cubic ZnO (110) slab model (rock salt, Fm-3m, 10 cation layers, no substrate), 2×2 slab, coverage of 3 H₂O per 51 Å² on each face by r²SCAN+rVV10 (remark: not checked against measurements) → relative change in interlayer spacing from the bulk value for cation layers 1 and 2 (layer 1 at the surface, mean of the two faces) 8.0 %, relative change in interlayer spacing from the bulk value for cation layers 2 and 3 (layer 1 at the surface, mean of the two faces) -2.5 %, relative change in interlayer spacing from the bulk value for cation layers 3 and 4 (layer 1 at the surface, mean of the two faces) 1.4 %, relative change in interlayer spacing from the bulk value for cation layers 4 and 5 (layer 1 at the surface, mean of the two faces) -0.9 %, relative change in interlayer spacing from the bulk value for cation layers 5 and 6 (layer 1 at the surface, mean of the two faces) 0.7 %
isolated slab with 8 metal-atom layers built from bulk P21/c ZrO₂ in the (1̄01) orientation, surface loading of 4 H₂O for every 35 Å² of each face by r²SCAN+rVV10 (remark: not checked against measurements) → relative change in interlayer spacing from the bulk value for cation layers 1 and 2 (layer 1 at the surface, mean of the two faces) 2.5 %, relative change in interlayer spacing from the bulk value for cation layers 2 and 3 (layer 1 at the surface, mean of the two faces) 1.1 %, relative change in interlayer spacing from the bulk value for cation layers 3 and 4 (layer 1 at the surface, mean of the two faces) 0.3 %, relative change in interlayer spacing from the bulk value for cation layers 4 and 5 (layer 1 at the surface, mean of the two faces) 0.7 %